Calculated properties

Calculations on Rh3Ge2 (Cmcm, orthorhombic) with DFT (PBEsol) yield a computed bandgap energy of 0.00 eV.

With HSE06 hybrid DFT, we obtain for BiAuS2 (P3m1, trigonal) a computed bandgap energy of 0.65 eV.

With HSE06 hybrid DFT, we obtain for CuInP4 (F222) a computed bandgap energy of 1.03 eV.

With DD-RSH-CAM with spin-orbit coupling, we obtain for MgAl3ZrN5 (R3m, rhombohedral) a computed bandgap energy of 3.26 eV.

With HSE06 hybrid DFT, we obtain for Ba4Mg2B3C9O15N9 (P1) a computed bandgap energy of 5.81 eV.

With r2SCAN+rVV10, we obtain for Na5InP6O18 (P1, triclinic) a computed bandgap energy of 3.82 eV.

With HSE06 hybrid DFT, we obtain for Ca3Zn3Sb4 (I-43d) a computed bandgap energy of 0.96 eV.

With r2SCAN meta-GGA, we obtain for CuPO3 (P2_12_12_1, orthorhombic) a computed bandgap energy of 2.52 eV.

With r2SCAN meta-GGA, we obtain for Li3Ba2NbN4 (C2/c, monoclinic) a computed bandgap energy of 2.82 eV.

Calculations on BiAsO3 (P2_1/c, monoclinic) with DD-RSH-CAM with spin-orbit coupling yield a computed bandgap energy of 4.14 eV.

With HSE06 hybrid DFT, we obtain for BaLu2O4 (Cmcm, orthorhombic) a computed bandgap energy of 4.38 eV.

Calculations on LaCdPO (P4/nmm, tetragonal) with r2SCAN meta-GGA yield a computed bandgap energy of 1.71 eV.

With HSE06 hybrid DFT, we obtain for GeTe2 (Fdd2) a computed bandgap energy of 1.33 eV. When GeTe2 (amorphous) is measured, the optical gap is 0.85 eV (film, as-deposited by vacuum evaporation, Tauc plot).

Calculations on MgAl2SnAs4 (I-4, tetragonal) with HSE06 hybrid DFT yield a computed bandgap energy of 1.51 eV.

With HSEsol, we obtain for SrTa2Si4O14 (Pc) a computed bandgap energy of 5.70 eV.

With r2SCAN meta-GGA, we obtain for PrScPt4 (F-43m, cubic) (remark: 4f levels left out) a computed bandgap energy of 0.00 eV.

Calculations on Cs2I4O11 (P2_1, monoclinic) with HSE06 hybrid DFT yield a computed bandgap energy of 4.63 eV.

With r2SCAN+U, we obtain for LuMgFeO4 (R3m) a computed bandgap energy of 1.95 eV.

Calculations on ZnSb2 (I4_1/amd, tetragonal) with r2SCAN meta-GGA yield a computed bandgap energy of 0.00 eV.

Calculations on Li4UO5 (I4/m, tetragonal) with r2SCAN meta-GGA yield a computed bandgap energy of 2.36 eV.

With HSE06 hybrid DFT, we obtain for Cs4TiO4 (cesium orthotitanate) (P-1, triclinic) a computed bandgap energy of 3.85 eV.

Calculations on LiSn2N3 (Cmc2_1, orthorhombic) with HSE06 hybrid DFT yield a computed bandgap energy of 1.98 eV.

Calculations on RbNbSe3 (P2_12_12_1, orthorhombic) with HSE06 hybrid DFT yield a computed bandgap energy of 0.97 eV.

With r2SCAN+rVV10, we obtain for Tl2Hg2ZnS4 (Pbcn, orthorhombic) a computed bandgap energy of 1.34 eV.